DFT results

At the DFT-r2SCAN level, fcc elemental gallium shows a theoretical density of 6.47 g/cm3, a cohesive energy of 2.70 eV per atom and a density of states at the Fermi level of 0.40 per eV per atom. As measured, Ga (Cmce) has a density of 5.904 g/cm³ (near STP) and a cohesive energy of 2.81 eV per atom (0 K).